reaction NH* + O* → OH* + N* on Al/Cu-terminated η2-CuAl(001) (axes b < c < a)
functional: harmonic transition-state theory on optB88-vdW//rev-vdW-DF2
remark: the same calculation in rev-vdW-DF2 missed its lab check on barriers
log₁₀(k1/s⁻¹), forward step, per site with θ = 1 for each adsorbed reactant, T = 200 °C: -3.0
log₁₀(k1/s⁻¹), forward step, per site with θ = 1 for each adsorbed reactant, T = 300 °C: -0.3
log₁₀(k1/s⁻¹), forward step, per site with θ = 1 for each adsorbed reactant, T = 400 °C: 1.6
log₁₀(k_−1/s⁻¹), reverse step, per site with θ = 1 for each reacting adsorbate, T = 300 °C: 5.9

atomic N adsorbed on Cu(100), with half a layer of Cl in fourfold hollows (c(2×2)), coverage 0.99 per nm²
functional: RPBE
shortest N_ads–Cu_surf bond distance: 1.92 angstrom

isolated Ti adatom on W(110) under 3% biaxial compressive strain
functional: r2SCAN+rVV10
remark: not checked against measurements
ΔE_hop, easy direction: 0.456 eV

vitreous GeO2, one N2 molecule
functional: rev-vdW-DF2 on r2SCAN+rVV10 geometries
remark: not checked against measurements; a learned potential made the glass
solution energy at the most stable site (relative to the free gas, negative if bound, median of 5 cells): -0.25 eV

GaP (gallium monophosphide), Ga vacancy defect paired with a H interstitial defect (Vac_Ga–H_i), charge -1, spin 1/2, about Cs symmetry, nucleus: P with 3 Ga at 2.32 to 2.34 Å, 3.67 Å from the atom with the most spin, mean of 2 alike
functional: DD-PBE0 on HSE06 geometries
remark: the isotropic part lacks core polarization
A_iso(³¹P): 102 MHz
³¹P dipolar HFC A_dip (A∥ = A_iso + 2A_dip): 19.4 MHz

a-In–Ga–Zn–O with cation ratio In:Ga:Zn = 1:3:6, Zn atom (bonded to 4 O; 2.61 Å from the defect) at an O vacancy with one H 2.9 Å away (charge -1; as H on metal; the missing O was bonded to 1 Ga and 2 Zn; the metals nearest to the vacant site are Ga at 1.5 Å, Zn at 1.7 Å, Zn at 1.8 Å, Zn at 2.7 Å and Ga at 3.3 Å)
functional: r2SCAN
remark: not checked against measurements; a learned potential made the glass; metals trap two of the electrons, and in HSE06 such forms are almost never as stable as charge +1; without the cell's charged background, about 0.2 eV higher per unit of positive charge; with the core hole its sign may differ
initial-state Zn 1s core-level binding energy shift relative to the Zn average in the defect-free film: -0.15 eV
initial-state contribution to the Zn 1s binding energy shift, referenced to the same atom with no defect present: -0.29 eV

In-Zn-O in the amorphous phase (In:Zn at. ratio 1:5), Zn atom (bonded to 4 O; 3.26 Å from the defect) at interstitial H (charge -1; as H on metal; nearest metals Zn at 1.6 Å, In at 1.9 Å, Zn at 2.2 Å, Zn at 3.1 Å and In at 3.2 Å)
functional: LAK on r2SCAN geometries
remark: such values missed their lab check; a learned potential made the glass; usually not the lowest form at this charge; includes a lasting rearrangement of the glass
zinc-67 quadrupolar coupling C_Q: -20.1 MHz

OH-terminated α-cristobalite SiO2(101) with 4.9 single Si-OH groups per nm², band of the umbrella of CH3 bonded to C (mixed with the bend of CH bonded to two C and Ru; C-C stretch of CH bonded to two C and Ru; 2 modes per cell) at the reacting site before the step O-Ru(EtCp)* + N2H4 → O-Ru(NHNH2)* + EtCpH (earlier: Ru(EtCp)(dmpd) binds at O-H and loses dmpd as Hdmpd; dmpd = 2,4-dimethylpentadienyl), 1.6 nm² surface cell
functional: PBEsol
remark: such values missed their lab check in r2SCAN+rVV10; another conformer than in r2SCAN+rVV10
ω_harm (intensity-weighted mean): 1355 cm^-1

β-Si3N4(0001) (NH2: 6.0/nm², NH: 6.0/nm²), reaction N-H* + B(NMe2)3 → N-B(NMe2)2* + HNMe2 (first ligand exchange), cell area 1.50 nm²
functional: HSE06-D3(BJ)//r2SCAN+rVV10 with a ωB97M-V cluster correction
remark: not checked against measurements
adsorption energy prior to reaction (negative values indicate binding): -0.78 eV
overall reaction energy ΔE (isolated reactants → isolated products): -0.09 eV
energy change on going from infinitely separated reactants to surface-bound products, before any desorb: -0.45 eV
ΔE for desorption of the volatile product: 0.36 eV

Ga-Zn-O in the amorphous phase (Ga:Zn at. ratio 1:2), O atom (bonded to 1 Ga and 2 Zn; 2.85 Å from the defect) at an O vacancy holding one H (charge +1; as H on metal; the missing O was bonded to 1 Ga and 3 Zn; nearest metals Ga at 1.8 Å, Zn at 2.3 Å, Zn at 2.4 Å, Zn at 2.5 Å and Zn at 3.6 Å)
functional: LAK on r2SCAN geometries
remark: such values missed their lab check; a learned potential made the glass
¹⁷O quadrupolar coupling constant C_Q: -4.11 MHz

the aqueous cleavage of the Sn-O bond of Sn(OH)3-OZn(OH)(H2O)2 (a cluster model of an oxide of In, Ga, Zn or Sn, such as IGZO or ITO) by oxalic acid, 3 further explicit waters, etchant at 1 mol/L, an alternative to the lowest path found, a path on which the metal first binds the new group
functional: r2SCAN-D4/SMD//B3LYP-D4
remark: this method missed its lab check; the metal has fewer neighbors than in many solids, so may react far more easily than its film; the metal may hold too few waters; ωB97M-V's barriers on metals are below measured ones; forms with a further bridge, which can be much lower, were left out
ΔG‡ at 25 °C (maximum rise in G from the reactants or any prior minimum): 44.6 kJ/mol

zinc-blende GaAs (F-43m), Ga on As's site next to S on As's site, charge 0, Cs symmetry, atom: the defect's S, with 4 Ga as neighbours
functional: RPBE at r2SCAN's lattice
highest single-atom vibrational wavenumber in a 64-site cell with one k-point and all other atoms frozen: 254 cm^-1

zinc blende ZnO with Al on 8.33% of the cation sites and compensating vacancies on 4.17% of the cation sites, stress-free, one quasi-random Zn42Al4O48 cell
functional: LDA
remark: not checked against measurements
energy difference from the wurtzite phase, E − E_wurtzite: 17.4 meV per formula unit

adsorbed indium cluster of 6 atoms on clean distorted cubic TaN(100), lowest-energy isomer identified, without surface reaction
functional: RPBE
remark: the same calculation in r2SCAN+rVV10 missed its lab check; a soft, vacancy-free slab, unlike the real crystal
energy gain per atom on clustering of isolated adatoms (positive if clustering is favourable): 0.28 eV
single-atom removal energy, referenced to an isolated adatom on the surface: 0.47 eV
cohesive energy per atom of the adsorbed cluster, including its bonding to the surface, vs. free atoms (positive = bound): 1.92 eV
fragmentation energy, N → 4 + 2 atoms, both fragments adsorbed: 0.37 eV
fragmentation energy, N → 3 + 3 atoms, both fragments adsorbed: 0.38 eV

In-Zn-O in the amorphous phase (In:Zn at. ratio 1:2), metal with a share of the trapped electrons at interstitial H (charge -1; with two electrons trapped on metals)
functional: r2SCAN
remark: such values missed their lab check; a learned potential made the glass; most sites may ionize in a larger cell; most sites include a lasting rearrangement of the glass; most sites are probably less stable than at charge +1
average magnitude of C_Q(⁶⁷Zn) over 16 such Zn sites: 19.5 MHz
⁶⁷Zn NMR quadrupolar coupling magnitude abs(C_Q), lowest of 16 Zn sites: 11.6 MHz
unsigned ⁶⁷Zn QCC (C_Q), max. over 16 Zn sites: 41.1 MHz
standard deviation (1σ) of the magnitude of the ⁶⁷Zn quadrupolar coupling constant C_Q over 16 Zn sites: 7.0 MHz

a free-standing (111) film of 5 cation layers cut from cubic (fluorite, Fm-3m) CeO2, at -2% biaxial strain, bare
functional: r2SCAN+rVV10
remark: not checked against measurements
effective coordination number (ECN) in cation layer 1 from the surface, top and bottom averaged: 7.0
effective coordination number (ECN) in cation layer 2 from the surface, top and bottom averaged: 8.0
effective coordination number (ECN) in cation layer 3 from the surface, top and bottom averaged: 7.9

Ti(N(CH3)2)3Cp adsorbed on Si-terminated C54-TiSi2(111) precovered with 7.7 CH3 per nm², supercell area of 1.82 nm²
functional: rev-vdW-DF2
d_max(Ti-N) within the adsorbate: 1.96 angstrom
d_max(C-N) within the adsorbate: 1.46 angstrom
d_max(Ti-C) within the adsorbate: 2.45 angstrom
maximum C-C bond length within the adsorbate: 1.42 angstrom

BH3 adsorbed on Mo(110) precovered with 2.3 (Cp) per nm², 1.75 nm² cell
functional: RPBE//rev-vdW-DF2
remark: the same calculation in rev-vdW-DF2 missed its lab check on clean surfaces
adsorption energy (negative values indicate binding): -2.38 eV

amorphous In-Ga-Zn oxide (In:Ga:Zn = 3:2:1), O atom (bonded to 1 In and 2 Ga; 3.08 Å from the defect) at an O vacancy (charge +2; the missing O was bonded to 4 In; nearest metals In at 2.3 Å, In at 2.5 Å, In at 2.6 Å, In at 2.9 Å and In at 3.2 Å)
functional: HSE06 on r2SCAN geometries
remark: such values missed their lab check; a learned potential made the glass
¹⁷O quadrupolar coupling constant C_Q: 5.64 MHz

atomic O adsorbed on Al/Rh-terminated RhAl(110) precovered with 5.9 Al(CH3) per nm², 1.01 nm² cell
functional: rev-vdW-DF2
remark: an adsorbed state may be short-lived
smallest bond length between O of the adsorbate and Al of the surface: 1.75 angstrom
smallest bond length between O of the adsorbate and Rh of the surface: 2.25 angstrom

Pca2₁ ZrO2 with 6.25% Sn on the cation sites, (111) layer strained biaxially by 0%, random alloy modelled by a single Zr30Sn2O64 SQS, no domain walls, long axis as 1 and polarization direction as 3, fluorite taken as the nonpolar reference
functional: PBEsol
remark: not checked against measurements
piezoelectric strain coefficient d33,f of a clamped thin film, normal to the film plane: -2.59 pm/V

gas-phase formation of Sc(NH2)3 and HCl from Sc(NH2)2Cl and NH3 by protonolysis
functional: PBE0-D3(BJ)//ωB97X-D3(BJ)
remark: the same calculation in ωB97M-V missed its lab check on transition metals' reaction enthalpies
ΔrH(298 K): 124.7 kJ/mol

SnS-type SiGeSeTe monolayer with an upper Si–Se sublayer and a lower Ge–Te sublayer, after relaxation of an initially polar structure
functional: r2SCAN
remark: not checked against measurements; another form is lower than the polar one
length of the armchair lattice vector: 4.935 angstrom
lattice constant along the zigzag direction: 3.818 angstrom
thickness t between the top and bottom planes of atoms: 2.58 angstrom
polar displacement of the metal atoms along the armchair direction: 0.694 angstrom
vacuum-to-vacuum electrostatic potential step (top minus bottom): -0.470 V

gas-phase formation of Al(CH3)F2 and CH4 from Al(CH3)2F and HF by protonolysis
functional: PW6B95-D3(BJ)//ωB97X-D3(BJ)
remark: the same calculation in ωB97M-V missed its lab check on activation energies
enthalpy barrier at 298 K with respect to the free reactants on the singlet potential energy surface: -24.3 kJ/mol